{"formula": "orthorhombic LaAl", "sg": "Cmcm", "case": "r2SCAN-relaxed structure, c < b < a", "xc": "DFT (PBEsol)", "ballistic conductance per unit area across the (111) plane [×10¹⁵ S/m²]": 0.246}
{"formula": "tetragonal ScAu2", "sg": "I4/mmm", "case": "cell and coordinates from the r²SCAN meta-GGA", "xc": "HSE06 hybrid DFT", "ballistic conductance per unit area across the (001) plane [×10¹⁵ S/m²]": 0.371, "ballistic conductance per unit area across the (100) plane [×10¹⁵ S/m²]": 0.436, "ballistic conductance per unit area across the (110) plane [×10¹⁵ S/m²]": 0.488, "ballistic conductance per unit area across the (101) plane [×10¹⁵ S/m²]": 0.445, "ballistic conductance per unit area across the (111) plane [×10¹⁵ S/m²]": 0.477}
{"formula": "LiB", "sg": "P63/mmc", "xc": "RPBE", "remark": "not checked against measurements; the lattice has imaginary phonons at 295 K in one or more functionals", "ballistic conductance per unit area across the (0001) plane [×10¹⁵ S/m²]": 0.739, "ballistic conductance per unit area across the (10-10) plane [×10¹⁵ S/m²]": 0.205, "ballistic conductance per unit area across the (11-20) plane [×10¹⁵ S/m²]": 0.209, "ballistic conductance per unit area across the (10-11) plane [×10¹⁵ S/m²]": 0.559, "mean ballistic G/A, averaged over all planes [×10¹⁵ S/m²]": 0.418}
{"formula": "tetragonal YNi2Si2", "sg": "I4/mmm", "xc": "TASK", "remark": "not checked against measurements", "ballistic conductance per unit area across the (001) plane [×10¹⁵ S/m²]": 0.778, "ballistic conductance per unit area across the (100) plane [×10¹⁵ S/m²]": 0.673, "ballistic conductance per unit area across the (110) plane [×10¹⁵ S/m²]": 0.641, "ballistic conductance per unit area across the (101) plane [×10¹⁵ S/m²]": 0.713, "ballistic conductance per unit area across the (111) plane [×10¹⁵ S/m²]": 0.666, "mean ballistic G/A, averaged over all planes [×10¹⁵ S/m²]": 0.721}
{"formula": "orthorhombic TaRhP", "sg": "Pnma", "case": "r²SCAN meta-GGA geometry, axes labelled c, a, b from longest to shortest", "xc": "r2SCAN+SOC", "ballistic conductance per unit area across the (111) plane [×10¹⁵ S/m²]": 0.444}
{"formula": "D023 zirconium trialuminide", "sg": "I4/mmm", "case": "cell and coordinates from the r²SCAN meta-GGA", "xc": "HSE06 hybrid DFT", "ballistic conductance per unit area across the (001) plane [×10¹⁵ S/m²]": 0.286, "ballistic conductance per unit area across the (100) plane [×10¹⁵ S/m²]": 0.429, "ballistic conductance per unit area across the (110) plane [×10¹⁵ S/m²]": 0.428, "ballistic conductance per unit area across the (101) plane [×10¹⁵ S/m²]": 0.426, "ballistic conductance per unit area across the (111) plane [×10¹⁵ S/m²]": 0.424}
{"formula": "MgCu4Sn", "sg": "F-43m", "case": "r2SCAN structure", "xc": "DFT (PBEsol)", "ballistic conductance per unit area across the (001) plane [×10¹⁵ S/m²]": 0.329, "ballistic conductance per unit area across the (110) plane [×10¹⁵ S/m²]": 0.346, "ballistic conductance per unit area across the (111) plane [×10¹⁵ S/m²]": 0.331}
{"formula": "hexagonal LaPt5", "sg": "P6/mmm", "case": "cell and coordinates from the r²SCAN meta-GGA", "xc": "LAK", "ballistic conductance per unit area across the (0001) plane [×10¹⁵ S/m²]": 0.877, "ballistic conductance per unit area across the (10-10) plane [×10¹⁵ S/m²]": 0.529, "ballistic conductance per unit area across the (11-20) plane [×10¹⁵ S/m²]": 0.532, "ballistic conductance per unit area across the (10-11) plane [×10¹⁵ S/m²]": 0.773}
{"formula": "orthorhombic Zr5Pd9P7", "sg": "Amm2", "case": "crystal structure from r2SCAN, cell edges a, c, b in order of increasing length", "xc": "r2SCAN+SOC", "ballistic conductance per unit area across the (001) plane [×10¹⁵ S/m²]": 0.146, "ballistic conductance per unit area across the (100) plane [×10¹⁵ S/m²]": 0.129, "ballistic conductance per unit area across the (010) plane [×10¹⁵ S/m²]": 0.0947, "ballistic conductance per unit area across the (110) plane [×10¹⁵ S/m²]": 0.129, "ballistic conductance per unit area across the (101) plane [×10¹⁵ S/m²]": 0.145, "ballistic conductance per unit area across the (011) plane [×10¹⁵ S/m²]": 0.145}
{"formula": "tetragonal LaAuSb2", "sg": "P4/nmm", "case": "cell and coordinates from the r²SCAN meta-GGA", "xc": "r2SCAN+SOC", "remark": "without dispersion, so weakly bound layers or chains may lie too far apart", "ballistic conductance per unit area across the (001) plane [×10¹⁵ S/m²]": 0.0787, "ballistic conductance per unit area across the (100) plane [×10¹⁵ S/m²]": 0.379, "ballistic conductance per unit area across the (110) plane [×10¹⁵ S/m²]": 0.320, "ballistic conductance per unit area across the (101) plane [×10¹⁵ S/m²]": 0.351, "ballistic conductance per unit area across the (111) plane [×10¹⁵ S/m²]": 0.308}
{"formula": "hexagonal CaHgPb", "sg": "P63/mmc", "case": "cell and coordinates from the r²SCAN meta-GGA", "xc": "r2SCAN+SOC", "ballistic conductance per unit area across the (0001) plane [×10¹⁵ S/m²]": 0.197, "ballistic conductance per unit area across the (10-10) plane [×10¹⁵ S/m²]": 0.267, "ballistic conductance per unit area across the (11-20) plane [×10¹⁵ S/m²]": 0.272, "ballistic conductance per unit area across the (10-11) plane [×10¹⁵ S/m²]": 0.278}
{"formula": "orthorhombic SrIn", "sg": "Fdd2", "case": "crystal structure from r2SCAN, cell edges c, a, b in order of increasing length", "xc": "r2SCAN meta-GGA", "remark": "its Fermi surface is small, so slight doping could change this greatly", "ballistic conductance per unit area across the (001) plane [×10¹⁵ S/m²]": 0.0343, "ballistic conductance per unit area across the (100) plane [×10¹⁵ S/m²]": 0.0602, "ballistic conductance per unit area across the (010) plane [×10¹⁵ S/m²]": 0.0404, "ballistic conductance per unit area across the (110) plane [×10¹⁵ S/m²]": 0.0582, "ballistic conductance per unit area across the (101) plane [×10¹⁵ S/m²]": 0.0484, "ballistic conductance per unit area across the (011) plane [×10¹⁵ S/m²]": 0.0354}
{"formula": "orthorhombic Rh5Si3", "sg": "Pbam", "case": "crystal structure from r2SCAN, cell edges c, a, b in order of increasing length", "xc": "r2SCAN+SOC", "ballistic conductance per unit area across the (001) plane [×10¹⁵ S/m²]": 0.408, "ballistic conductance per unit area across the (100) plane [×10¹⁵ S/m²]": 0.411, "ballistic conductance per unit area across the (010) plane [×10¹⁵ S/m²]": 0.284, "ballistic conductance per unit area across the (110) plane [×10¹⁵ S/m²]": 0.381, "ballistic conductance per unit area across the (101) plane [×10¹⁵ S/m²]": 0.408, "ballistic conductance per unit area across the (011) plane [×10¹⁵ S/m²]": 0.399}
{"formula": "L12 NbZn3", "sg": "Pm-3m", "case": "cell and coordinates from the r²SCAN meta-GGA", "xc": "r2SCAN+SOC", "ballistic conductance per unit area across the (001) plane [×10¹⁵ S/m²]": 0.491, "ballistic conductance per unit area across the (110) plane [×10¹⁵ S/m²]": 0.504, "ballistic conductance per unit area across the (111) plane [×10¹⁵ S/m²]": 0.478}
{"formula": "tetragonal NiPdGe", "sg": "P4/nmm", "case": "cell and coordinates from the r²SCAN meta-GGA", "xc": "r2SCAN+SOC", "ballistic conductance per unit area across the (001) plane [×10¹⁵ S/m²]": 0.250, "ballistic conductance per unit area across the (100) plane [×10¹⁵ S/m²]": 0.291, "ballistic conductance per unit area across the (110) plane [×10¹⁵ S/m²]": 0.284, "ballistic conductance per unit area across the (101) plane [×10¹⁵ S/m²]": 0.284, "ballistic conductance per unit area across the (111) plane [×10¹⁵ S/m²]": 0.274}
{"formula": "β1-trinickel silicide", "xc": "DFT (PBEsol)", "remark": "not checked against measurements", "ballistic conductance per unit area across the (001) plane [×10¹⁵ S/m²]": 0.258, "ballistic conductance per unit area across the (110) plane [×10¹⁵ S/m²]": 0.290, "ballistic conductance per unit area across the (111) plane [×10¹⁵ S/m²]": 0.294, "mean ballistic G/A, averaged over all planes [×10¹⁵ S/m²]": 0.285}
{"formula": "hexagonal Pt2Si3", "sg": "P63/mmc", "case": "cell and coordinates from the r²SCAN meta-GGA", "xc": "LAK", "ballistic conductance per unit area across the (0001) plane [×10¹⁵ S/m²]": 0.477, "ballistic conductance per unit area across the (10-10) plane [×10¹⁵ S/m²]": 0.611, "ballistic conductance per unit area across the (11-20) plane [×10¹⁵ S/m²]": 0.608, "ballistic conductance per unit area across the (10-11) plane [×10¹⁵ S/m²]": 0.600}
{"formula": "hexagonal Ni2HfSb", "sg": "P63/mmc", "case": "cell and coordinates from the r²SCAN meta-GGA", "xc": "LAK", "ballistic conductance per unit area across the (0001) plane [×10¹⁵ S/m²]": 0.318, "ballistic conductance per unit area across the (10-10) plane [×10¹⁵ S/m²]": 0.556, "ballistic conductance per unit area across the (11-20) plane [×10¹⁵ S/m²]": 0.557, "ballistic conductance per unit area across the (10-11) plane [×10¹⁵ S/m²]": 0.525}
{"formula": "Ca4Ni4Ge3", "sg": "Cmcm", "case": "r2SCAN structure, axes a < b < c", "xc": "LAK", "ballistic conductance per unit area across the (001) plane [×10¹⁵ S/m²]": 0.302, "ballistic conductance per unit area across the (100) plane [×10¹⁵ S/m²]": 0.512, "ballistic conductance per unit area across the (010) plane [×10¹⁵ S/m²]": 0.0884, "ballistic conductance per unit area across the (110) plane [×10¹⁵ S/m²]": 0.480, "ballistic conductance per unit area across the (101) plane [×10¹⁵ S/m²]": 0.515, "ballistic conductance per unit area across the (011) plane [×10¹⁵ S/m²]": 0.170}
{"formula": "orthorhombic TaRhGe", "sg": "Pnma", "case": "r²SCAN meta-GGA geometry, axes labelled c, a, b from longest to shortest", "xc": "HSE06 hybrid DFT", "ballistic conductance per unit area across the (111) plane [×10¹⁵ S/m²]": 0.112}
{"formula": "cubic CuSe2 (copper diselenide)", "sg": "Pa-3", "case": "cell and coordinates from the r²SCAN meta-GGA", "xc": "DFT (PBEsol)", "ballistic conductance per unit area across the (001) plane [×10¹⁵ S/m²]": 0.472, "ballistic conductance per unit area across the (110) plane [×10¹⁵ S/m²]": 0.486, "ballistic conductance per unit area across the (111) plane [×10¹⁵ S/m²]": 0.507}
{"formula": "orthorhombic ruthenium diboride", "case": "crystal structure from r2SCAN, cell edges a, c, b in order of increasing length", "xc": "r2SCAN+SOC", "ballistic conductance per unit area across the (111) plane [×10¹⁵ S/m²]": 0.357}
{"formula": "MnP-type tungsten monophosphide", "case": "r²SCAN meta-GGA geometry, axes labelled c, a, b from longest to shortest", "xc": "LAK", "ballistic conductance per unit area across the (111) plane [×10¹⁵ S/m²]": 0.428}
{"formula": "Heusler Pd2ScAl", "sg": "Fm-3m", "xc": "LAK", "remark": "not checked against measurements; the lattice has imaginary phonons at 295 K in one or more functionals", "ballistic conductance per unit area across the (001) plane [×10¹⁵ S/m²]": 0.686, "ballistic conductance per unit area across the (110) plane [×10¹⁵ S/m²]": 0.786, "ballistic conductance per unit area across the (111) plane [×10¹⁵ S/m²]": 0.853, "mean ballistic G/A, averaged over all planes [×10¹⁵ S/m²]": 0.782}
{"formula": "Cr3Si-type Zr3Hg", "case": "cell and coordinates from the r²SCAN meta-GGA", "xc": "DFT (PBEsol)", "ballistic conductance per unit area across the (001) plane [×10¹⁵ S/m²]": 0.458, "ballistic conductance per unit area across the (110) plane [×10¹⁵ S/m²]": 0.473, "ballistic conductance per unit area across the (111) plane [×10¹⁵ S/m²]": 0.479}
{"formula": "MnP-type IrSi", "sg": "Pnma", "xc": "DFT (PBEsol)", "remark": "not checked against measurements; the lattice has imaginary phonons at 295 K in one or more functionals", "ballistic conductance per unit area across the (001) plane [×10¹⁵ S/m²]": 0.319, "ballistic conductance per unit area across the (100) plane [×10¹⁵ S/m²]": 0.190, "ballistic conductance per unit area across the (010) plane [×10¹⁵ S/m²]": 0.687, "ballistic conductance per unit area across the (110) plane [×10¹⁵ S/m²]": 0.600, "ballistic conductance per unit area across the (101) plane [×10¹⁵ S/m²]": 0.245, "ballistic conductance per unit area across the (011) plane [×10¹⁵ S/m²]": 0.638}
{"formula": "HfMoP", "sg": "P-62m", "case": "r2SCAN structure", "xc": "r2SCAN meta-GGA", "ballistic conductance per unit area across the (0001) plane [×10¹⁵ S/m²]": 0.373, "ballistic conductance per unit area across the (10-10) plane [×10¹⁵ S/m²]": 0.219, "ballistic conductance per unit area across the (11-20) plane [×10¹⁵ S/m²]": 0.219, "ballistic conductance per unit area across the (10-11) plane [×10¹⁵ S/m²]": 0.344}
{"formula": "orthorhombic PdSn", "case": "r²SCAN meta-GGA geometry, axes labelled c, a, b from longest to shortest", "xc": "DFT (PBEsol)", "ballistic conductance per unit area across the (001) plane [×10¹⁵ S/m²]": 0.371, "ballistic conductance per unit area across the (100) plane [×10¹⁵ S/m²]": 0.446, "ballistic conductance per unit area across the (010) plane [×10¹⁵ S/m²]": 0.455, "ballistic conductance per unit area across the (110) plane [×10¹⁵ S/m²]": 0.475, "ballistic conductance per unit area across the (101) plane [×10¹⁵ S/m²]": 0.451, "ballistic conductance per unit area across the (011) plane [×10¹⁵ S/m²]": 0.444}
{"formula": "orthorhombic TaReSi", "sg": "Ima2", "case": "crystal structure from r2SCAN, cell edges c, a, b in order of increasing length", "xc": "HSE06 hybrid DFT", "ballistic conductance per unit area across the (111) plane [×10¹⁵ S/m²]": 0.132}
{"formula": "orthorhombic Li4Sr3Sb4", "sg": "Immm", "case": "r²SCAN geometry, a < b < c setting", "xc": "LAK", "remark": "without dispersion, so weakly bound layers or chains may lie too far apart; its Fermi surface is small, so slight doping could change this greatly", "ballistic conductance per unit area across the (111) plane [×10¹⁵ S/m²]": 0.0340}
{"formula": "CaCu2Ge2", "sg": "I4/mmm", "xc": "DFT (PBEsol)", "remark": "not checked against measurements", "ballistic conductance per unit area across the (001) plane [×10¹⁵ S/m²]": 0.717, "ballistic conductance per unit area across the (100) plane [×10¹⁵ S/m²]": 0.550, "ballistic conductance per unit area across the (110) plane [×10¹⁵ S/m²]": 0.552, "ballistic conductance per unit area across the (101) plane [×10¹⁵ S/m²]": 0.586, "ballistic conductance per unit area across the (111) plane [×10¹⁵ S/m²]": 0.567, "mean ballistic G/A, averaged over all planes [×10¹⁵ S/m²]": 0.616}
{"formula": "orthorhombic copper germanium selenide", "case": "crystal structure from r2SCAN, cell edges a, c, b in order of increasing length", "xc": "DFT (PBEsol)", "remark": "it has a gap, or nearly one, in some functional, so may be no metal", "ballistic conductance per unit area across the (001) plane [×10¹⁵ S/m²]": 0.0700, "ballistic conductance per unit area across the (100) plane [×10¹⁵ S/m²]": 0.101, "ballistic conductance per unit area across the (010) plane [×10¹⁵ S/m²]": 0.0442, "ballistic conductance per unit area across the (110) plane [×10¹⁵ S/m²]": 0.0975, "ballistic conductance per unit area across the (101) plane [×10¹⁵ S/m²]": 0.0948, "ballistic conductance per unit area across the (011) plane [×10¹⁵ S/m²]": 0.0665}